Computed values

ωB97M-V//r²SCAN+rVV10 predicts that the reaction PH3(g) + H* → PH2* + H2(g) (exchange with a surface group; the two bonds swap partners) at a surface Si atom on H/Si(111) (surface supercell of 1.15 nm²) (remark: not checked against measurements) has a ΔE_ads before reaction (negative if bound) of -0.16 eV, an energy change on going from the separated reactants to the separated products of -0.25 eV, an energy of the adsorbed products relative to the separated reactants, before desorption of -0.30 eV and an energy of desorption of the gaseous product of 0.05 eV. r²SCAN+rVV10 gives the reaction O-SiMe3* + SiH2(NEt2)2 → O-SiH2(NEt2)* + SiMe3(NEt2) (inhibitor's displacement; following O-H* + SiMe3(NMe2) → O-SiMe3* + HNMe2; the grafted Si is bonded to one O of the surface) on α-cristobalite SiO2(101) with 4.9 Q3 silanols (single Si-OH) per nm² (surface supercell of 1.63 nm²) (remark: not checked against measurements) a ΔE_ads before reaction (negative if bound) of -1.02 eV, an energy change on going from the separated reactants to the separated products of -0.06 eV, an energy of the adsorbed products relative to the separated reactants, before desorption of -0.61 eV and an energy of desorption of the gaseous product of 0.55 eV.